Calculations on the Cl⁻ + Zr(OH)⁺ ion-pair channel of gas-phase ZrCl(OH) under electron impact with r²SCAN-D4//ωB97X-D3(BJ) (remark: not checked against measurements; a ground state's spin is unsure) yield a thermochemical threshold energy at 0 K of 7.85 eV.